| Crystal | Case | Functional | Remark | E_VBM − E_vac (top side) [eV] | CBM energy referenced to the top-surface vacuum level [eV] |
|---|---|---|---|---|---|
| monolayer HfSe2 on a polar monolayer of α-In2Se3-type In2Te3 | 2×2 on √3×√3 cells, rotated by 30°, the polar layer strained to fit, the polar layer's dipole towards HfSe2, which lies on its fourfold side | optB86b-vdW | not checked against measurements; rough, as the gap is nearly or fully closed | -5.151 | -5.153 |